Computed values

formula; space group; functional; density of states at the Fermi energy including spin-orbit interaction [per eV per atom]
LaNiIrAs2; P4/nmm; r2SCAN; 0.27
La3Ag2Sn4; C2/m; r2SCAN; 0.38
Sr2Pd5Pt5; Pmmm; r2SCAN; 0.65
Sr3Al2Sn2; Immm; r2SCAN; 0.28
YMgCuAu; F-43m; r2SCAN; 0.55
Hf4Co2In4Sn; P2/m; r2SCAN; 0.37
Dy3Os; Pnma; r2SCAN; 0.62
Hf6NiBi2; P-62m; r2SCAN; 0.57